Simulation summary

We ran RPA@r2SCAN on Au2 Mo1 Ru2 Ta1 (Amm2, #38) (remark: doubtful: the cell and its end members may not have kept one structure) and found that its energy of mixing from TaRuAu and MoRuAu in the I4mm structure is 19.75 meV/atom.
When Au4 Mo3 Ru4 Ta1 (Imm2, #44) is calculated with DFT-r2SCAN (remark: doubtful: the cell and its end members may not have kept one structure), the energy of mixing from TaRuAu and MoRuAu in the I4mm structure is 5.514 meV/atom.